{"compound": "rhombohedral Ag₃S₈Sc₃Zr", "space_group": "R-3m", "system": "p-type carriers", "method": "HSE06+SOC", "Seebeck coefficient at 600 K (doping 1e+18 per cm³) [μV/K]": 707, "Seebeck coefficient at 600 K (doping 1e+19 per cm³) [μV/K]": 509, "Seebeck coefficient at 600 K (doping 1e+20 per cm³) [μV/K]": 311, "Seebeck coefficient at 600 K (doping 1e+21 per cm³) [μV/K]": 120}
{"compound": "rhombohedral GaO₁₂P₃Zr₂", "space_group": "R-3c", "system": "p-type carriers", "method": "HSE06+SOC", "remark": "The holes are so heavy that they may hop rather than move in bands, which the calculation assumes", "Seebeck coefficient at 600 K (doping 1e+18 per cm³) [μV/K]": 761, "Seebeck coefficient at 600 K (doping 1e+19 per cm³) [μV/K]": 563, "Seebeck coefficient at 600 K (doping 1e+20 per cm³) [μV/K]": 364, "Seebeck coefficient at 600 K (doping 1e+21 per cm³) [μV/K]": 158}
{"compound": "HgZnTe2", "space_group": "Pmn21", "system": "holes", "method": "HSE06+SOC", "Seebeck coefficient at 600 K (doping 1e+18 per cm³) [μV/K]": 481, "Seebeck coefficient at 600 K (doping 1e+19 per cm³) [μV/K]": 291, "Seebeck coefficient at 600 K (doping 1e+20 per cm³) [μV/K]": 143, "Seebeck coefficient at 600 K (doping 1e+21 per cm³) [μV/K]": 52}
{"compound": "tetragonal FGaMoO₄", "space_group": "P4/nmm", "system": "conduction-band electrons", "method": "r2SCAN+SOC", "Seebeck coefficient at 600 K (doping 1e+18 per cm³) [μV/K]": -716, "Seebeck coefficient at 600 K (doping 1e+19 per cm³) [μV/K]": -517, "Seebeck coefficient at 600 K (doping 1e+20 per cm³) [μV/K]": -320, "Seebeck coefficient at 600 K (doping 1e+21 per cm³) [μV/K]": -135}
{"compound": "ferroselite (FeSe₂)", "system": "p-type carriers", "method": "r2SCAN+SOC", "remark": "The undoped crystal's own electrons and holes change the coefficient by 10 μV/K or more up to 10¹⁸ per cm³ at 600 K and up to 10¹⁹ at 900 K, and the second set's often at heavier doping and lower temperature too. Those values hang on the gap, and on giving electrons and holes the same relaxation time. r2SCAN usually makes a gap too narrow", "Seebeck coefficient at 600 K (doping 1e+18 per cm³) [μV/K]": 644, "Seebeck coefficient at 600 K (doping 1e+19 per cm³) [μV/K]": 474, "Seebeck coefficient at 600 K (doping 1e+20 per cm³) [μV/K]": 287, "Seebeck coefficient at 600 K (doping 1e+21 per cm³) [μV/K]": 158}
{"compound": "tetragonal BeCdGe₂P₄", "space_group": "I-4", "system": "conduction-band electrons", "method": "HSE06+SOC", "Seebeck coefficient at 600 K (doping 1e+18 per cm³) [μV/K]": -561, "Seebeck coefficient at 600 K (doping 1e+19 per cm³) [μV/K]": -367, "Seebeck coefficient at 600 K (doping 1e+20 per cm³) [μV/K]": -201, "Seebeck coefficient at 600 K (doping 1e+21 per cm³) [μV/K]": -109}
{"compound": "ScF3", "space_group": "Pm-3m", "system": "electrons", "method": "r2SCAN+SOC", "Seebeck coefficient at 600 K (doping 1e+18 per cm³) [μV/K]": -816, "Seebeck coefficient at 600 K (doping 1e+19 per cm³) [μV/K]": -617, "Seebeck coefficient at 600 K (doping 1e+20 per cm³) [μV/K]": -419, "Seebeck coefficient at 600 K (doping 1e+21 per cm³) [μV/K]": -222}
{"compound": "orthorhombic CaCu₂O₄", "space_group": "Pmna", "system": "p-type carriers", "method": "r2SCAN+SOC", "remark": "The undoped crystal's own electrons and holes change the coefficient by 10 μV/K or more up to 10¹⁹ per cm³ at 900 K, and the second set's often at heavier doping and lower temperature too. Those values, of which some even have their sign reversed, hang on the gap, and on giving electrons and holes the same relaxation time. r2SCAN usually makes a gap too narrow. HSE06 gives these bands a gap of 2.52 eV", "Seebeck coefficient at 600 K (doping 1e+18 per cm³) [μV/K]": 805, "Seebeck coefficient at 600 K (doping 1e+19 per cm³) [μV/K]": 608, "Seebeck coefficient at 600 K (doping 1e+20 per cm³) [μV/K]": 410, "Seebeck coefficient at 600 K (doping 1e+21 per cm³) [μV/K]": 219}